DFT results

crystal; system; theory; remark; result
gas-phase reaction Nb(NMe2)5 + HF → NbF(NMe2)4 + HNMe2; -; transition-state theory on ωB97M(2)//PBE0-D3(BJ); "not checked against measurements; the reactants first form a complex; the barrier from the reactants' complex may be much higher"; "log10 of the pseudo-first-order rate coefficient (s⁻¹) at 300 °C under 100 Pa of the co-reactant 6.6; log10 of the pseudo-first-order rate coefficient (s⁻¹) at 400 °C under 100 Pa of the co-reactant 6.1"
the gas-phase reaction Sb(NMe2)3 + H2O → Sb(NMe2)2(OH) + HNMe2; -; transition-state theory on r2SCAN-D4//PBE0-D3(BJ); "not checked against measurements; the barrier from the reactants' complex may be much higher"; "log10 of the pseudo-first-order rate coefficient (s⁻¹) at 200 °C under 100 Pa of the co-reactant 1.4; log10 of the pseudo-first-order rate coefficient (s⁻¹) at 300 °C under 100 Pa of the co-reactant 1.6; log10 of the pseudo-first-order rate coefficient (s⁻¹) at 400 °C under 100 Pa of the co-reactant 1.7"
gas-phase reaction GaMe2(OiPr) + H2O → GaMe(OH)(OiPr) + CH4; -; transition-state theory on ωB97M-V//PBE0-D3(BJ); "not checked against measurements; the barrier from the reactants' complex may be much higher"; "log10 of the pseudo-first-order rate coefficient (s⁻¹) at 200 °C under 100 Pa of the co-reactant -5.3; log10 of the pseudo-first-order rate coefficient (s⁻¹) at 300 °C under 100 Pa of the co-reactant -4.0; log10 of the pseudo-first-order rate coefficient (s⁻¹) at 400 °C under 100 Pa of the co-reactant -3.0"
gas-phase reaction Ga(Me-amd)3 + H2O → Ga(OH)(Me-amd)2 + HMe-amd; Me-amd: N,N'-dimethylacetamidinato; transition-state theory on ωB97M(2)//PBE0-D3(BJ); "not checked against measurements; the saddle lies below the separated products; the reactants first form a complex; the barrier from the reactants' complex may be much higher"; "log10 of the pseudo-first-order rate coefficient (s⁻¹) at 200 °C under 100 Pa of the co-reactant 4.7; log10 of the pseudo-first-order rate coefficient (s⁻¹) at 300 °C under 100 Pa of the co-reactant 3.9; log10 of the pseudo-first-order rate coefficient (s⁻¹) at 400 °C under 100 Pa of the co-reactant 3.4"
gas-phase reaction Ir(acac)3 + H2 → IrH(acac)2 + Hacac; acac: acetylacetonato; transition-state theory on ωB97M(2)//PBE0-D3(BJ); "not checked against measurements; oxidative addition wasn't searched"; "log10 of the pseudo-first-order rate coefficient (s⁻¹) at 200 °C under 100 Pa of the co-reactant -14.4; log10 of the pseudo-first-order rate coefficient (s⁻¹) at 300 °C under 100 Pa of the co-reactant -10.9; log10 of the pseudo-first-order rate coefficient (s⁻¹) at 400 °C under 100 Pa of the co-reactant -8.5"
gas-phase reaction BiEt3 + H2O → BiEt2(OH) + C2H6; -; transition-state theory on ωB97M-V//PBE0-D3(BJ); "not checked against measurements; the barrier from the reactants' complex may be much higher"; "log10 of the pseudo-first-order rate coefficient (s⁻¹) at 200 °C under 100 Pa of the co-reactant -15.0; log10 of the pseudo-first-order rate coefficient (s⁻¹) at 300 °C under 100 Pa of the co-reactant -11.8; log10 of the pseudo-first-order rate coefficient (s⁻¹) at 400 °C under 100 Pa of the co-reactant -9.6"
gas-phase reaction SiHMe3 + NH3 → SiMe3(NH2) + H2; -; transition-state theory on CCSD(T)//PBE0-D3(BJ); "not checked against measurements; the barrier from the reactants' complex may be much higher"; "log10 of the pseudo-first-order rate coefficient (s⁻¹) at 200 °C under 100 Pa of the co-reactant -17.7; log10 of the pseudo-first-order rate coefficient (s⁻¹) at 300 °C under 100 Pa of the co-reactant -14.1; log10 of the pseudo-first-order rate coefficient (s⁻¹) at 400 °C under 100 Pa of the co-reactant -11.6"
gas-phase reaction SiMe3Cl + H2O → SiMe2Cl(OH) + CH4; -; transition-state theory on ωB97M(2)//PBE0-D3(BJ); "not checked against measurements; the barrier from the reactants' complex may be much higher"; "log10 of the pseudo-first-order rate coefficient (s⁻¹) at 200 °C under 100 Pa of the co-reactant -18.6; log10 of the pseudo-first-order rate coefficient (s⁻¹) at 300 °C under 100 Pa of the co-reactant -15.0; log10 of the pseudo-first-order rate coefficient (s⁻¹) at 400 °C under 100 Pa of the co-reactant -12.4"
the gas-phase reaction TaH5 + HF → TaH4F + H2; -; transition-state theory on ωB97M-V//PBE0-D3(BJ); "not checked against measurements; the reactants first form a complex; the barrier from the reactants' complex may be much higher"; "log10 of the pseudo-first-order rate coefficient (s⁻¹) at 300 °C under 100 Pa of the co-reactant 6.6; log10 of the pseudo-first-order rate coefficient (s⁻¹) at 400 °C under 100 Pa of the co-reactant 6.1"
gas-phase reaction SiMe2(NMe2)2 + HF → SiMeF(NMe2)2 + CH4; -; transition-state theory on PBE0-D3(BJ); "not checked against measurements; the barrier from the reactants' complex may be much higher"; "log10 of the pseudo-first-order rate coefficient (s⁻¹) at 200 °C under 100 Pa of the co-reactant -12.4; log10 of the pseudo-first-order rate coefficient (s⁻¹) at 300 °C under 100 Pa of the co-reactant -9.8; log10 of the pseudo-first-order rate coefficient (s⁻¹) at 400 °C under 100 Pa of the co-reactant -8.0"
the gas-phase reaction RhCl3 + SiH4 → RhHCl2 + SiH3Cl; -; transition-state theory on CCSD(T)//PBE0-D3(BJ); "not checked against measurements; a ground state's spin is unsure; the reactants first form a complex; the products need a change of spin; a lower saddle may have been missed; oxidative addition wasn't searched; at the collision or kT/h limit"; "log10 of the pseudo-first-order rate coefficient (s⁻¹) at 300 °C under 100 Pa of the co-reactant 6.8; log10 of the pseudo-first-order rate coefficient (s⁻¹) at 400 °C under 100 Pa of the co-reactant 6.8"
gas-phase reaction SbH3 + HF → SbH2F + H2; -; transition-state theory on ωB97M(2)//PBE0-D3(BJ); "not checked against measurements; the barrier from the reactants' complex may be much higher"; "log10 of the pseudo-first-order rate coefficient (s⁻¹) at 200 °C under 100 Pa of the co-reactant -12.7; log10 of the pseudo-first-order rate coefficient (s⁻¹) at 300 °C under 100 Pa of the co-reactant -9.8; log10 of the pseudo-first-order rate coefficient (s⁻¹) at 400 °C under 100 Pa of the co-reactant -7.7"
gas-phase reaction CrCp2 + H2O → CrCp(OH) + CpH; -; transition-state theory on ωB97M(2)//PBE0-D3(BJ); "not checked against measurements; a ground state's spin is unsure; the products need a change of spin; the barrier from the reactants' complex may be much higher"; "log10 of the pseudo-first-order rate coefficient (s⁻¹) at 200 °C under 100 Pa of the co-reactant -14.8; log10 of the pseudo-first-order rate coefficient (s⁻¹) at 300 °C under 100 Pa of the co-reactant -11.7; log10 of the pseudo-first-order rate coefficient (s⁻¹) at 400 °C under 100 Pa of the co-reactant -9.6"
gas-phase reaction Sb(OtBu)3 + H2O → Sb(OH)(OtBu)2 + tBuOH; -; transition-state theory on ωB97M-V//PBE0-D3(BJ); "not checked against measurements; the barrier from the reactants' complex may be much higher"; "log10 of the pseudo-first-order rate coefficient (s⁻¹) at 200 °C under 100 Pa of the co-reactant -3.6; log10 of the pseudo-first-order rate coefficient (s⁻¹) at 300 °C under 100 Pa of the co-reactant -2.7; log10 of the pseudo-first-order rate coefficient (s⁻¹) at 400 °C under 100 Pa of the co-reactant -2.0"
gas-phase reaction Pd(acac)2 + HF → PdF(acac) + Hacac; acac: acetylacetonato; transition-state theory on CCSD(T)//PBE0-D3(BJ); "not checked against measurements; the saddle lies below the separated products; the barrier from the reactants' complex may be much higher"; "log10 of the pseudo-first-order rate coefficient (s⁻¹) at 200 °C under 100 Pa of the co-reactant -8.6; log10 of the pseudo-first-order rate coefficient (s⁻¹) at 300 °C under 100 Pa of the co-reactant -5.3; log10 of the pseudo-first-order rate coefficient (s⁻¹) at 400 °C under 100 Pa of the co-reactant -2.9"
gas-phase reaction WO2Cl2 + NH3 → WO2Cl(NH2) + HCl; -; transition-state theory on CCSD(T)//PBE0-D3(BJ); "not checked against measurements; the barrier from the reactants' complex may be much higher"; "log10 of the pseudo-first-order rate coefficient (s⁻¹) at 200 °C under 100 Pa of the co-reactant -4.5; log10 of the pseudo-first-order rate coefficient (s⁻¹) at 300 °C under 100 Pa of the co-reactant -3.2; log10 of the pseudo-first-order rate coefficient (s⁻¹) at 400 °C under 100 Pa of the co-reactant -2.3"
gas-phase reaction MoO2Br2 + SiH4 → MoO2HBr + SiH3Br; -; transition-state theory on ωB97M(2)//PBE0-D3(BJ); not checked against measurements; "log10 of the pseudo-first-order rate coefficient (s⁻¹) at 200 °C under 100 Pa of the co-reactant -9.7; log10 of the pseudo-first-order rate coefficient (s⁻¹) at 300 °C under 100 Pa of the co-reactant -7.5; log10 of the pseudo-first-order rate coefficient (s⁻¹) at 400 °C under 100 Pa of the co-reactant -5.9"
the gas-phase reaction FeCp2 + H2O → FeCp(OH) + CpH; -; transition-state theory on PBE0-D3(BJ); "not checked against measurements; the products need a change of spin; the barrier from the reactants' complex may be much higher"; "log10 of the pseudo-first-order rate coefficient (s⁻¹) at 200 °C under 100 Pa of the co-reactant -15.7; log10 of the pseudo-first-order rate coefficient (s⁻¹) at 300 °C under 100 Pa of the co-reactant -12.2; log10 of the pseudo-first-order rate coefficient (s⁻¹) at 400 °C under 100 Pa of the co-reactant -9.7"
the gas-phase reaction IrCp(cod) + NH3 → Ir(NH2)(cod) + CpH; cod: 1,5-cyclooctadiene; transition-state theory on CCSD(T)//ωB97M-V; "not checked against measurements; the saddle lies below the separated products; a species has a lower, rearranged form; the barrier from the reactants' complex may be much higher"; "log10 of the pseudo-first-order rate coefficient (s⁻¹) at 200 °C under 100 Pa of the co-reactant -16.1; log10 of the pseudo-first-order rate coefficient (s⁻¹) at 300 °C under 100 Pa of the co-reactant -11.8; log10 of the pseudo-first-order rate coefficient (s⁻¹) at 400 °C under 100 Pa of the co-reactant -9.5"
gas-phase reaction HfCl4 + NH3 → HfCl3(NH2) + HCl; -; transition-state theory on ωB97M-V//PBE0-D3(BJ); "not checked against measurements; the saddle lies below the separated products; the barrier from the reactants' complex may be much higher"; "log10 of the pseudo-first-order rate coefficient (s⁻¹) at 200 °C under 100 Pa of the co-reactant -4.6; log10 of the pseudo-first-order rate coefficient (s⁻¹) at 300 °C under 100 Pa of the co-reactant -3.2; log10 of the pseudo-first-order rate coefficient (s⁻¹) at 400 °C under 100 Pa of the co-reactant -2.2"
the gas-phase reaction Zn(NEtMe)2 + H2S → Zn(NEtMe)(SH) + HNEtMe; -; transition-state theory on CCSD(T)//PBE0-D3(BJ); "not checked against measurements; the reactants first form a complex; the barrier from the reactants' complex may be much higher"; "log10 of the pseudo-first-order rate coefficient (s⁻¹) at 200 °C under 100 Pa of the co-reactant 3.3; log10 of the pseudo-first-order rate coefficient (s⁻¹) at 300 °C under 100 Pa of the co-reactant 3.1; log10 of the pseudo-first-order rate coefficient (s⁻¹) at 400 °C under 100 Pa of the co-reactant 3.0"
gas-phase reaction Pd(hfac)2 + HF → PdF(hfac) + Hhfac; hfac: hexafluoroacetylacetonato; transition-state theory on r2SCAN-D4//PBE0-D3(BJ); "not checked against measurements; the saddle lies below the separated products; the barrier from the reactants' complex may be much higher"; "log10 of the pseudo-first-order rate coefficient (s⁻¹) at 200 °C under 100 Pa of the co-reactant -9.1; log10 of the pseudo-first-order rate coefficient (s⁻¹) at 300 °C under 100 Pa of the co-reactant -5.6; log10 of the pseudo-first-order rate coefficient (s⁻¹) at 400 °C under 100 Pa of the co-reactant -3.2"
gas-phase reaction SiHMe(OEt)2 + H2O → SiMe(OH)(OEt)2 + H2; -; transition-state theory on ωB97M-V//PBE0-D3(BJ); "not checked against measurements; the barrier from the reactants' complex may be much higher"; "log10 of the pseudo-first-order rate coefficient (s⁻¹) at 200 °C under 100 Pa of the co-reactant -12.7; log10 of the pseudo-first-order rate coefficient (s⁻¹) at 300 °C under 100 Pa of the co-reactant -10.2; log10 of the pseudo-first-order rate coefficient (s⁻¹) at 400 °C under 100 Pa of the co-reactant -8.4"
gas-phase reaction RuCpEt(CO)2 + SiH4 → RuCpH(CO)2 + SiH3Et; -; transition-state theory on ωB97M(2)//ωB97M-V; "not checked against measurements; the program warned about an electronic state; oxidative addition wasn't searched"; "log10 of the pseudo-first-order rate coefficient (s⁻¹) at 200 °C under 100 Pa of the co-reactant -32.4; log10 of the pseudo-first-order rate coefficient (s⁻¹) at 300 °C under 100 Pa of the co-reactant -26.3; log10 of the pseudo-first-order rate coefficient (s⁻¹) at 400 °C under 100 Pa of the co-reactant -22.0"
the gas-phase reaction Ir(C5Me5)(C2H4)2 + NH3 → Ir(NH2)(C2H4)2 + C5Me5H; -; transition-state theory on CCSD(T)//ωB97M-V; "not checked against measurements; the saddle lies below the separated products; the barrier from the reactants' complex may be much higher"; "log10 of the pseudo-first-order rate coefficient (s⁻¹) at 200 °C under 100 Pa of the co-reactant -21.1; log10 of the pseudo-first-order rate coefficient (s⁻¹) at 300 °C under 100 Pa of the co-reactant -17.2; log10 of the pseudo-first-order rate coefficient (s⁻¹) at 400 °C under 100 Pa of the co-reactant -14.4"
gas-phase reaction SiMe3(NEt2) + HF → SiMe3F + HNEt2; -; transition-state theory on r2SCAN-D4//PBE0-D3(BJ); "not checked against measurements; the barrier from the reactants' complex may be much higher"; "log10 of the pseudo-first-order rate coefficient (s⁻¹) at 200 °C under 100 Pa of the co-reactant 1.2; log10 of the pseudo-first-order rate coefficient (s⁻¹) at 300 °C under 100 Pa of the co-reactant 1.3; log10 of the pseudo-first-order rate coefficient (s⁻¹) at 400 °C under 100 Pa of the co-reactant 1.4"
gas-phase reaction NbCl5 + H2O → NbCl4(OH) + HCl; -; transition-state theory on CCSD(T)//PBE0-D3(BJ); "not checked against measurements; the barrier from the reactants' complex may be much higher"; "log10 of the pseudo-first-order rate coefficient (s⁻¹) at 200 °C under 100 Pa of the co-reactant 1.1; log10 of the pseudo-first-order rate coefficient (s⁻¹) at 300 °C under 100 Pa of the co-reactant 1.4; log10 of the pseudo-first-order rate coefficient (s⁻¹) at 400 °C under 100 Pa of the co-reactant 1.7"
gas-phase reaction In(iPr-amd) + H2O → In(OH) + HiPr-amd; iPr-amd: N,N'-diisopropylacetamidinato; transition-state theory on ωB97M(2)//PBE0-D3(BJ); "not checked against measurements; the saddle lies below the separated products; the reactants first form a complex; the barrier from the reactants' complex may be much higher"; "log10 of the pseudo-first-order rate coefficient (s⁻¹) at 200 °C under 100 Pa of the co-reactant 3.2; log10 of the pseudo-first-order rate coefficient (s⁻¹) at 300 °C under 100 Pa of the co-reactant 2.9; log10 of the pseudo-first-order rate coefficient (s⁻¹) at 400 °C under 100 Pa of the co-reactant 2.7"
gas-phase reaction AlHMe2 + HF → AlMe2F + H2; -; transition-state theory on PBE0-D3(BJ)//ωB97M-V; "not checked against measurements; the reactants first form a complex; the barrier from the reactants' complex may be much higher; at the collision or kT/h limit"; log10 of the pseudo-first-order rate coefficient (s⁻¹) at 200 °C under 100 Pa of the co-reactant 7.0
the gas-phase reaction Ru(dmpd)2 + H2 → Ru(dmpd)H + Hdmpd; dmpd: 2,4-dimethylpentadienyl; transition-state theory on r2SCAN-D4//PBE0-D3(BJ); "not checked against measurements; the saddle lies below the separated products; oxidative addition wasn't searched"; "log10 of the pseudo-first-order rate coefficient (s⁻¹) at 200 °C under 100 Pa of the co-reactant -11.8; log10 of the pseudo-first-order rate coefficient (s⁻¹) at 300 °C under 100 Pa of the co-reactant -7.6; log10 of the pseudo-first-order rate coefficient (s⁻¹) at 400 °C under 100 Pa of the co-reactant -4.7"
gas-phase reaction SeEt2 + H2O → SeEt(OH) + C2H6; -; transition-state theory on ωB97M-V//PBE0-D3(BJ); "not checked against measurements; the barrier from the reactants' complex may be much higher"; "log10 of the pseudo-first-order rate coefficient (s⁻¹) at 200 °C under 100 Pa of the co-reactant -36.5; log10 of the pseudo-first-order rate coefficient (s⁻¹) at 300 °C under 100 Pa of the co-reactant -29.6; log10 of the pseudo-first-order rate coefficient (s⁻¹) at 400 °C under 100 Pa of the co-reactant -24.7"
gas-phase reaction Si2H6 + NH3 → SiH3(NH2) + SiH4; -; transition-state theory on CCSD(T)//PBE0-D3(BJ); "not checked against measurements; the barrier from the reactants' complex may be much higher"; "log10 of the pseudo-first-order rate coefficient (s⁻¹) at 200 °C under 100 Pa of the co-reactant -15.1; log10 of the pseudo-first-order rate coefficient (s⁻¹) at 300 °C under 100 Pa of the co-reactant -11.9; log10 of the pseudo-first-order rate coefficient (s⁻¹) at 400 °C under 100 Pa of the co-reactant -9.6"